DFT results

MgO (Fm-3m), Cd on Mg's site, charge +1, spin 1/2, about D2h symmetry, nucleus: Mg with 6 O at 2.05 to 2.12 Å, 2.12 Å from the atom with the most spin, mean of 2 alike | r2SCAN on HSE06 geometries | ²⁵Mg nuclear quadrupole coupling constant 1.40 MHz | site spin magnetisation (Voronoi-cell integration) 0.005 electrons